zinc-blende CdSe by r2SCAN+rVV10 → density 5.59 g/cm³, energy above competing phases -378 meV/atom [experiment: density 5.74 g/cm³ (zincblende, 300 K)]
InSbO3 [R3m] by DFT-r2SCAN → density 5.99 g/cm³, energy above competing phases 78 meV/atom, cohesive energy 4.24 eV/atom
Th2Pd2Se [I4/mmm] by DFT-PBE → density 10.69 g/cm³, energy above competing phases -5 meV/atom, cohesive energy 5.68 eV/atom, states at Fermi level 0.42 per eV per atom
MgSb2O6 [P4_2/mnm] by DFT-r2SCAN → density 5.99 g/cm³, energy above competing phases -139 meV/atom, cohesive energy 4.60 eV/atom [experiment: density 5.7 g/cm³ (bystromite, natural mineral)]